Calculations on the (101) surface of tetragonal Ru₂Al₃ (I4/mmm, no. 139) (film 12.0 angstroms in thickness) with DFT (LDA) (remark: doubtful: it includes the strain energy of another functional's geometry) yield a surface energy γ of 2.88 J/m^2.